First-principles data

At the r²SCAN+rVV10 level, PbInI3 (R-3, no. 148) shows an I 5p orbital occupancy per atom of 5.3 and an iodine 5p band centre (filled states only, valence band top at zero) of -2.43 eV. According to DFT (r2SCAN), Sc7Sb2Te2 (Imm2) has a Te 5s orbital occupancy per atom of 1.7, a centroid of the occupied Te 5s PDOS (E_F = 0) of -12.78 eV, a Te 5p orbital occupancy per atom of 4.6 and a centroid of the occupied Te 5p PDOS (E_F = 0) of -4.51 eV. According to r²SCAN+rVV10, C6H7NO2 (P-1) has a N 2p orbital occupancy per atom of 3.6 and a nitrogen 2p band centre (filled states only, valence band top at zero) of -3.50 eV. At the DFT (r2SCAN) level, La12AgAl3 (P4/mmm, no. 123) shows an Al 3p orbital occupancy per atom of 2.1 and a centroid of the occupied Al 3p PDOS (E_F = 0) of -1.19 eV. According to DFT (r2SCAN), FeIr6Ga5 (Immm, no. 71) has a Ga 4p orbital occupancy per atom of 2.2 and a centroid of the occupied Ga 4p PDOS (E_F = 0) of -5.69 eV. At the DFT (r2SCAN) level, ScAgAu4 (C2/m, no. 12) shows a Sc 3d orbital occupancy per atom of 1.9, a centroid of the occupied Sc 3d PDOS (E_F = 0) of -2.87 eV, an Ag 4d orbital occupancy per atom of 9.8, a centroid of the occupied Ag 4d PDOS (E_F = 0) of -4.60 eV, an Au 5d orbital occupancy per atom of 9.7 and a centroid of the occupied Au 5d PDOS (E_F = 0) of -4.59 eV. According to r²SCAN+rVV10, NaMn(SCN)3·3H2O (P-3) has a Mn 3d orbital occupancy per atom of 5.2, a manganese 3d band centre (filled states only, valence band top at zero) of -1.94 eV, a C 2p orbital occupancy per atom of 2.1, a carbon 2p band centre (filled states only, valence band top at zero) of -4.78 eV, an O 2p orbital occupancy per atom of 5.0 and an oxygen 2p band centre (filled states only, valence band top at zero) of -5.24 eV. According to DFT (r2SCAN), Ba8AgAu2 (C2/m) has a Ba 5p orbital occupancy per atom of 6.0, a barium 5p band centre (filled states only, valence band top at zero) of -14.58 eV, an Ag 4d orbital occupancy per atom of 9.9, a silver 4d band centre (filled states only, valence band top at zero) of -4.84 eV, an Au 5d orbital occupancy per atom of 9.8 and a gold 5d band centre (filled states only, valence band top at zero) of -4.46 eV.